First-principles data

threefold-coordinated Ge defect (bonded to three Ge) to which Cl is added, near the interface of HfO₂ on (001)-oriented Ge, 0.4 Å into the Ge from interface 1, the upper (001) face of Ge against HfO2 | r2SCAN meta-GGA (remark: one site in one model; shallow levels aren't counted; a lower structure may be missing) | stable charge across the gap of Ge 0.00 e
a Ge dangling bond (backed by three Ge) with added OH near the interface of GeO2 on Ge(001), 1.4 Å into the Ge from interface 2 | HISS (remark: one site in one model; shallow levels aren't counted; a lower structure may be missing; the passivant also bonds to other atoms; its depth differs with its charge) | stable charge across the gap of Ge 0.00 e